r2SCAN+rVV10 predicts that the band of the O-H stretch of weakly hydrogen-bonded OH bonded to Si (2 modes per cell) at the reacting site before the step O-H* + SiMe3Cl → O-SiMe2Cl* + CH4 on low-cristobalite SiO2(101) (single-silanol coverage: 4.9 nm⁻²) (1.6 nm² surface cell) (remark: not checked against measurements) has an out-of-plane IR intensity per cell of 36 km/mol.

PBE0-D3(BJ)//ωB97X-D3(BJ) gives the gas-phase dissociative ionization e⁻ + SnH2I2 → SnH2I + I⁺ + 2 e⁻ (remark: not checked against measurements) a thermochemical threshold at 0 K of 13.02 eV.

r2SCAN with HSE06 band edges gives P on O's site in ZrO2 (Pca21) (on the 4a site with 3 Zr + 1 O neighbours at a mean 2.23 Å, in the growth that favours it most, with chemical potentials relative to the elements of -0.14 eV for P and -4.1 eV for O) (remark: an unsure finite-size correction; not checked against measurements) a formation energy (charge +5, Fermi level at VBM) of -9.67 eV.

ωB97X-D3(BJ) predicts that gaseous MoF2Cl3 (name: trichlorodifluoromolybdenum) has a Hirshfeld charge of the molybdenum atom of 0.84 e, a q_Hirshfeld per F atom of -0.17 e, an algebraically smallest Hirshfeld charge of an individual chlorine atom of -0.20 e, a most positive Cl net atomic charge by Hirshfeld partitioning of -0.10 e, a net Hirshfeld spin population at the Mo site of 0.75 and a per-atom F Hirshfeld spin population of 0.00.

DD-RSH-CAM predicts that B_Al in Al7InN8 (Cm) (chemically ordered alloy, 4b site, 4 N neighbors, mean bond length 1.89 Å) (remark: a charge may not be stable) has a highest stable charge state of 4 e.

transition-state theory on HSE06-D3(BJ)//r2SCAN+rVV10 gives the reaction O-H* + HfCl4 → O-HfCl3* + HCl at a full inhibitor layer of 2,2,6,6-tetramethyl-3,5-heptanedione (enol) (bound by Hthd + OH* → C11H19O2* + H2O; 1.7 per nm²), less one molecule per cell, on amorphous HfO2 with 6.7×10¹⁴ OH/cm² (at a gas pressure of 10 Pa, in a 1.19 nm² simulation cell) (remark: not checked against measurements; an unconfirmed saddle; one patch of a glass that a learned potential made; with estimated vibrations) an Arrhenius activation energy of the reaction from the adsorbed state at 250 °C of 0.83 eV, a log10[k(250 °C)/s⁻¹] for the adsorbed precursor state reacting of 5.2 and a log10 of the probability of reaction per gas-surface collision at 250 °C of 0.0.

RPBE on r2SCAN geometries predicts that slip by 1/2[1-11] on (110) in NiAl (Pm-3m) (under 3% compressive strain along the plane's normal, counting the work against that constant stress) (remark: not checked against measurements) has an unstable stacking-fault energy, also relaxed sideways of 821 mJ/m².

transition-state theory with Eckart tunneling on PW6B95-D3(BJ)//ωB97X-D3(BJ) predicts that the gas-phase reaction C6H5NH2 + Si(CH3)(OSiH3)3 → CH4 + Si(OSiH3)3(NHC6H5) (second reactant: a molecular model of a methyl; surface modeled: a low-k organosilicate) (remark: not checked against measurements) has a log₁₀ of the rate coefficient in cm³ molecule⁻¹ s⁻¹ at 100 °C in the high-pressure limit of -44.5, a log₁₀ of the rate coefficient in cm³ molecule⁻¹ s⁻¹ at 200 °C in the high-pressure limit of -38.9, a log₁₀ of the rate coefficient in cm³ molecule⁻¹ s⁻¹ at 300 °C in the high-pressure limit of -35.0 and a log₁₀ of the rate coefficient in cm³ molecule⁻¹ s⁻¹ at 400 °C in the high-pressure limit of -32.3.

TASK predicts that an O vacancy with added H near the interface of La-doped HfO2/SiO2 on Si(001) (0.2 Å into the amorphous HfO2 from interface 2, the first interface of SiO2 with HfO2) (remark: one site in one model; the passivant doesn't stay bonded at the defect; includes a wider rearrangement of the stack; its depth differs with its charge; the same calculation in HSE06 missed its lab check) has an energy of the +3/+1 charge transition level above the valence-band maximum of silicon of 0.00 eV.

ωB97M-V/SMD//B3LYP-D4 gives the aqueous-phase oxidation of GeH2(OH)-SiH3 (a cluster representing SiGe) at the Ge-Si bond by the HO2⁻ ion (3 extra explicit H2O, [etchant] = 1 M, multistep oxidation pathway) (remark: this method missed its lab check; ωB97M-V's barriers for Ge and SiGe are far above those from measured etch rates) an in vacuo electronic energy contribution to the free energy of activation at 25 °C of -104.5 kJ mol⁻¹, a continuum solvation term of the activation Gibbs energy ΔG‡ at 25 °C of 77.1 kJ mol⁻¹, a zero-point energy contribution to the Gibbs free energy of activation at 25 °C of 7.6 kJ mol⁻¹, a thermal enthalpy contribution to ΔG‡ at 25 °C of -1.4 kJ mol⁻¹ and an activation entropy term −TΔS‡ at 25 °C of 54.8 kJ mol⁻¹.

rev-vdW-DF2 gives Ti(CH3C(CH3)O) adsorbed on Si-terminated C54-TiSi2(111) (remark: this method missed its lab check) a formation energy (reference phases: Ti(s), CH4(g), H2O(g), H2(g)) of 0.64 eV.

r2SCAN+rVV10 gives vacancy-compensated Lu-doped Pca2₁ ZrO2, Lu on 6.25% of cation sites and vacancies on 1.56% of O sites ((111) film, εxx = εyy = 0%, single SQS cell (Zr30Lu2O63)) (remark: not checked against measurements) a mean static dielectric constant at fixed strain of 24.9, a κ along the surface normal of the film (static, fixed strain) of 24.6, a direction-averaged optical permittivity of 4.98, a low-frequency dielectric constant along [100], the long axis, at constant strain of 21.0, a strain-clamped static dielectric constant εbb of 26.1 and a κ along the polar axis c (static, fixed strain) of 27.5.